SiO$_2$ on Si$_{0.75}$Ge$_{0.25}$(001) pseudomorphic to Si, O atom (bonded to 2 Si at 1.65 Å with an angle of 147°; 4.2 Å from the defect's centre; 0.2 Å into the Si0.75Ge0.25 from the interface) at interstitial H (charge -1; 0.2 Å into the amorphous SiO2 from the interface) in a stack | HSE06 (remark: one small model of the interface; the alloy is an ordered stand-in) | O IAO charge (ground state): -0.89 e
amorphous SiO2 on β-Ga2O3(010), O atom (bonded to 3 Ga at 1.84 to 1.93 Å; 5.5 Å into the β-Ga2O3 from the interface) in a stack | HSE06 (remark: one small model of the interface) | O IAO charge (ground state): -0.77 e
SiO$_2$ film on (1-100)-oriented 4H-SiC, O atom (bonded to 2 Si at 1.63 to 1.64 Å with an angle of 125°; 3.0 Å from the defect's centre; 2.8 Å into the amorphous SiO2 from the interface) at a Si dangling bond (backed by three C) with added F (charge 0; 0.3 Å into the amorphous SiO2 from the interface) in a stack | HSE06 (remark: one small model of the interface) | O IAO charge (ground state): -0.91 e
Si(001) with an overlayer of SiO$_2$ (model 2), O atom (bonded to 2 Si at 1.59 Å with an angle of 163°; 3.6 Å from the defect's centre; 3.9 Å into the amorphous SiO2 from the interface) at an O vacancy (charge 0; 2.5 Å into the amorphous SiO2 from the interface) in a stack | HSE06 (remark: one small model of the interface) | O IAO charge (ground state): -0.94 e
Al2O3 on Si(001), O atom (bonded to 1 Si at 1.61 Å and 1 Al at 1.74 Å with an angle of 168°; 3.3 Å from the defect's centre; 1.2 Å into the amorphous Al2O3 from the interface) at a Si dangling bond (backed by three Si) (charge 0; spin moment 1 μB; 0.6 Å into the Si from the interface) in a stack | HSE06 (remark: one small model of the interface) | O IAO charge (ground state): -0.91 e
amorphous InGaZnO$_4$ capped with amorphous SiO$_2$ (model no. 2), O atom (bonded to 2 Si at 1.54 to 1.66 Å with an angle of 160°; 2.4 Å from the defect's centre; 2.8 Å into the amorphous SiO2 from the interface) at an O vacancy (charge +2; 0.4 Å into the amorphous SiO2 from the interface) in a stack | HSE06 (remark: one small model of the interface; includes a wider rearrangement of the stack) | O IAO charge (ground state): -0.88 e
a-HfO$_2$/a-InGaZnO$_4$ stack, O atom (bonded to 3 Hf at 2.10 to 2.14 Å; 5.7 Å into the amorphous HfO2 from the interface) in a stack | HSE06 (remark: one small model of the interface) | O IAO charge (ground state): -0.79 e
a-Hf$_{0.5}$Zr$_{0.5}$O$_2$/a-SiO$_2$ stack, O atom (bonded to 1 Si at 1.65 Å and 2 Hf at 2.07 to 2.27 Å; 0.1 Å into the amorphous SiO2 from the interface) in a stack | HSE06 (remark: one small model of the interface) | O IAO charge (ground state): -0.85 e
HfO2 on In-terminated InAs(001), O atom (bonded to 1 Hf at 2.00 Å and 2 In at 2.18 to 2.29 Å; 0.3 Å into the InAs from the interface) in a stack | HSE06 (remark: one small model of the interface) | O IAO charge (ground state): -0.82 e
Al-doped HfO$_2$/SiO$_2$ bilayer on the Si(001) substrate, O atom (bonded to 2 Si at 1.60 to 1.67 Å with an angle of 137°; 3.2 Å from the defect's centre; 1.0 Å into the amorphous SiO2 from the Si/SiO2 interface at the channel's lower face) at a Si dangling bond (backed by three Si) (charge -1; 0.4 Å into the Si from the Si/SiO2 interface at the channel's lower face) in a stack | HSE06 (remark: one small model of the interface) | O IAO charge (ground state): -0.91 e
a-HfO$_2$/a-In$_2$O$_3$ stack, O atom (bonded to 4 Hf at 2.15 to 2.24 Å; 5.1 Å into the amorphous HfO2 from the interface) in a stack | HSE06 (remark: one small model of the interface) | O IAO charge (ground state): -0.79 e
amorphous ZrO2 on amorphous Al2O3, O atom (bonded to 3 Al at 1.75 to 2.04 Å; 3.5 Å from the defect's centre; 3.3 Å into the amorphous Al2O3 from the interface) at interstitial H (charge -1; 2.0 Å into the amorphous Al2O3 from the interface) in a stack | HSE06 (remark: one small model of the interface; includes a wider rearrangement of the stack) | O IAO charge (ground state): -0.90 e
a-La$_2$O$_3$/a-SiO$_2$ stack, O atom (bonded to 2 Si at 1.62 to 1.64 Å with an angle of 124°; 6.2 Å into the amorphous SiO2 from the interface) in a stack | HSE06 (remark: one small model of the interface) | O IAO charge (ground state): -0.92 e
amorphous HfO2 on amorphous Al2O3, O atom (bonded to 3 Hf at 2.03 to 2.24 Å; 1.8 Å from the defect's centre; 2.5 Å into the amorphous HfO2 from the interface) at an O vacancy (charge +1; spin moment 1 μB; 4.1 Å into the amorphous HfO2 from the interface) in a stack | HSE06 (remark: one small model of the interface; includes a wider rearrangement of the stack) | O IAO charge (ground state): -0.76 e
Al$_2$O$_3$ on (001)-oriented Ge, O atom (bonded to 2 Al at 1.69 to 1.72 Å with an angle of 130°; 0.9 Å into the amorphous Al2O3 from the interface) in a stack | HSE06 (remark: one small model of the interface) | O IAO charge (ground state): -0.98 e
a-Al$_2$O$_3$/a-InGaZn$_4$O$_7$ stack, O atom (bonded to 1 Al at 1.71 Å and 2 Zn at 1.90 to 1.93 Å; 4.3 Å from the defect's centre; 0.1 Å into the amorphous Al2O3 from the interface) at an O vacancy with 2 N in place of 2 O beside it (charge 0; 1.3 Å into the amorphous Al2O3 from the interface) in a stack | HSE06 (remark: one small model of the interface; includes a wider rearrangement of the stack; atoms move off their sites) | O IAO charge (ground state): -1.18 e
interface model of orthorhombic Hf$_{0.5}$Zr$_{0.5}$O$_2$(100) on a-Al$_2$O$_3$, O atom (bonded to 3 Al at 1.73 to 1.95 Å; 4.5 Å into the amorphous Al2O3 from the interface) in a stack | HSE06 (remark: one small model of the interface; the alloy is an ordered stand-in) | O IAO charge (ground state): -0.89 e
single-layer WSe$_2$ with an amorphous HfO$_2$ overlayer, O atom (bonded to 4 Hf at 2.05 to 2.82 Å; 6.6 Å into the amorphous HfO2 from the interface) in a stack | HSE06 on HSE06+D3(BJ) geometries (remark: one small model of the interface) | O IAO charge (ground state): -0.80 e
Si$_4$O$_5$N$_2$ on (001)-oriented Si, O atom (bonded to 2 Si at 1.62 to 1.64 Å with an angle of 123°; 0.4 Å from the defect's centre; 1.4 Å into the amorphous Si4O5N2 from the interface) at an N vacancy (charge 0; spin moment 1 μB; 1.0 Å into the amorphous Si4O5N2 from the interface) in a stack | HSE06 (remark: one small model of the interface; atoms move off their sites) | O IAO charge (ground state): -0.91 e
a-HfO$_2$/a-InGa$_3$Zn$_2$O$_8$ stack, O atom (bonded to 1 N at 1.49 Å, 1 Ga at 1.91 Å and 1 Zn at 2.19 Å; bonded to the added N; 6.0 Å into the amorphous InGa3Zn2O8 from the interface) at an O vacancy with added N (charge +1; 6.7 Å into the amorphous InGa3Zn2O8 from the interface) in a stack | HSE06 (remark: one small model of the interface; includes a wider rearrangement of the stack) | O IAO charge (ground state): -0.55 e
polar-oriented GaN with SiO$_2$ overlayers, O atom (bonded to 1 Si at 1.64 Å and 2 Ga at 1.94 to 2.10 Å; 0.6 Å into the amorphous SiO2 from the interface at the Ga face (0001) of GaN) in a stack | HSE06 (remark: one small model of the interface) | O IAO charge (ground state): -0.81 e
Al$_2$O$_3$ on the cation-terminated In$_{0.5}$Ga$_{0.5}$As(001) surface, O atom (bonded to 3 Al at 1.77 to 2.12 Å; 2.8 Å from the defect's centre; 2.7 Å into the amorphous Al2O3 from the interface) at an O vacancy (charge 0; 3.3 Å into the amorphous Al2O3 from the interface) in a stack | HSE06 (remark: one small model of the interface; the alloy is an ordered stand-in) | O IAO charge (ground state): -0.90 e
single-layer MoS$_2$ with an amorphous SiO$_2$ overlayer, O atom (bonded to 2 Si at 1.62 to 1.63 Å with an angle of 132°; 7.5 Å into the amorphous SiO2 from the interface) in a stack | HSE06 on HSE06+D3(BJ) geometries (remark: one small model of the interface) | O IAO charge (ground state): -0.93 e
Al$_2$O$_3$/InP(001) stack (In-terminated substrate), O atom (bonded to 3 Al at 1.76 to 1.94 Å; 5.8 Å into the amorphous Al2O3 from the interface) in a stack | HSE06 (remark: one small model of the interface) | O IAO charge (ground state): -0.89 e
a-Al$_2$O$_3$/a-InGaZnO$_4$ stack, O atom (bonded to 1 Al at 1.82 Å and 2 Ga at 1.84 to 1.89 Å; 0.3 Å into the amorphous InGaZnO4 from the interface) in a stack | HSE06 (remark: one small model of the interface) | O IAO charge (ground state): -0.82 e
a-HfO$_2$/a-In$_3$GaZn$_2$O$_8$ stack, O atom (bonded to 1 Ga at 1.91 Å, 1 Hf at 2.09 Å and 2 In at 2.16 to 2.33 Å; 2.2 Å from the defect's centre; 1.1 Å into the amorphous In3GaZn2O8 from the interface) at an O vacancy (charge +2; 1.6 Å into the amorphous In3GaZn2O8 from the interface) in a stack | HSE06 (remark: one small model of the interface; includes a wider rearrangement of the stack) | O IAO charge (ground state): -0.79 e
HfO$_2$/SiO$_2$ on strained Si$_{0.75}$Ge$_{0.25}$(001) lattice-matched in plane to Si, O atom (bonded to 1 Si at 1.61 Å and 2 Hf at 2.11 to 2.26 Å; 0.4 Å into the amorphous SiO2 from the SiO2/HfO2 interface nearest the channel's lower face) in a stack | HSE06 (remark: one small model of the interface; the alloy is an ordered stand-in) | O IAO charge (ground state): -0.85 e
amorphous SiO$_2$ capped with amorphous HfO$_2$ (model no. 2), O atom (bonded to 1 Si at 1.61 Å and 1 Hf at 1.95 Å with an angle of 145°; 0.7 Å into the amorphous HfO2 from the interface) in a stack | HSE06 (remark: one small model of the interface) | O IAO charge (ground state): -0.83 e
HfO$_2$ on (001)-oriented Si, O atom (bonded to 3 Hf at 2.01 to 2.18 Å; 3.7 Å from the defect's centre; 3.1 Å into the amorphous HfO2 from the interface) at an O vacancy (charge +1; spin moment 1 μB; 0.9 Å into the amorphous HfO2 from the interface) in a stack | HSE06 (remark: one small model of the interface) | O IAO charge (ground state): -0.75 e
amorphous SiO2 on rutile SnO2(101), O atom (bonded to 2 Sn at 1.95 to 1.97 Å with an angle of 134°; 3.1 Å into the rutile SnO2 from the interface) in a stack | HSE06 (remark: one small model of the interface) | O IAO charge (ground state): -0.94 e
a-HfO$_2$/a-InGaZn$_4$O$_7$ stack, O atom (bonded to 2 Zn at 1.99 to 2.04 Å and 2 In at 2.22 to 2.29 Å; 6.0 Å into the amorphous InGaZn4O7 from the interface) in a stack | HSE06 (remark: one small model of the interface) | O IAO charge (ground state): -1.12 e
GeO2 on Ge(110), O atom (bonded to 2 Ge at 1.75 Å with an angle of 120°; 5.1 Å into the amorphous GeO2 from the interface) in a stack | HSE06 (remark: one small model of the interface) | O IAO charge (ground state): -0.84 e